DFT results

orthorhombic Si2Se [Ama2, #40], temperature: 300, grain: 20, mass of: Se, mass: 28.1 | Boltzmann equation in r²SCAN, with Se's mass set to 28.1 | Tr(κ_ph)/3 at room temperature from the phonon Boltzmann equation at the r2SCAN level, with one atomic species assigned a different mass: 21.43 W m-1 K-1 | r2SCAN Boltzmann-transport lattice thermal conductivity κ_l along the best-conducting direction at room temperature after mass substitution on one element: 24.18 W m-1 K-1 | lowest directional κ_L at room temperature (r2SCAN, phonon BTE, mass of one element altered): 19.03 W m-1 K-1 | r2SCAN-BTE phonon thermal conductivity anisotropy factor (highest/lowest direction) at room temperature after changing the atomic mass of one element: 1.27 | isotopically pure average lattice thermal conductivity at room temperature (r2SCAN, BTE, one element's mass changed): 22.04 W m-1 K-1 | mean phonon Γ/ω at room temperature (r2SCAN BTE, atomic mass of one species altered): 0.80 %
hexagonal InGaO3 [P63/mmc], temperature: 300, grain: 20, mass of: In, mass: 42.3 | Boltzmann equation in r²SCAN, with In's mass set to 42.3 | Tr(κ_ph)/3 at room temperature from the phonon Boltzmann equation at the r2SCAN level, with one atomic species assigned a different mass: 24.94 W m-1 K-1 | r2SCAN Boltzmann-transport lattice thermal conductivity κ_l along the best-conducting direction at room temperature after mass substitution on one element: 26.52 W m-1 K-1 | lowest directional κ_L at room temperature (r2SCAN, phonon BTE, mass of one element altered): 21.77 W m-1 K-1 | r2SCAN-BTE phonon thermal conductivity anisotropy factor (highest/lowest direction) at room temperature after changing the atomic mass of one element: 1.22 | isotopically pure average lattice thermal conductivity at room temperature (r2SCAN, BTE, one element's mass changed): 25.13 W m-1 K-1 | mean phonon Γ/ω at room temperature (r2SCAN BTE, atomic mass of one species altered): 1.41 %
kesterite-type Cu2ZnSnS4, temperature: 300, grain: 20, mass of: S, mass: 27.0 | Boltzmann equation in r²SCAN, with S's mass set to 27 | Tr(κ_ph)/3 at room temperature from the phonon Boltzmann equation at the r2SCAN level, with one atomic species assigned a different mass: 9.49 W m-1 K-1 | r2SCAN Boltzmann-transport lattice thermal conductivity κ_l along the best-conducting direction at room temperature after mass substitution on one element: 9.56 W m-1 K-1 | lowest directional κ_L at room temperature (r2SCAN, phonon BTE, mass of one element altered): 9.45 W m-1 K-1 | r2SCAN-BTE phonon thermal conductivity anisotropy factor (highest/lowest direction) at room temperature after changing the atomic mass of one element: 1.01 | isotopically pure average lattice thermal conductivity at room temperature (r2SCAN, BTE, one element's mass changed): 9.61 W m-1 K-1 | mean phonon Γ/ω at room temperature (r2SCAN BTE, atomic mass of one species altered): 1.50 %
trigonal InGeSe3 [P-31m, #162], temperature: 300, mass of: In, mass: 209.0 | Boltzmann equation in r²SCAN+rVV10, with In's mass set to 209 | Tr(κ_ph)/3 at room temperature from the phonon Boltzmann equation at the r2SCAN level, with one atomic species assigned a different mass: 2.54 W m-1 K-1 | r2SCAN Boltzmann-transport lattice thermal conductivity κ_l along the best-conducting direction at room temperature after mass substitution on one element: 3.20 W m-1 K-1 | lowest directional κ_L at room temperature (r2SCAN, phonon BTE, mass of one element altered): 1.22 W m-1 K-1 | r2SCAN-BTE phonon thermal conductivity anisotropy factor (highest/lowest direction) at room temperature after changing the atomic mass of one element: 2.62 | isotopically pure average lattice thermal conductivity at room temperature (r2SCAN, BTE, one element's mass changed): 2.56 W m-1 K-1 | mean phonon Γ/ω at room temperature (r2SCAN BTE, atomic mass of one species altered): 2.08 %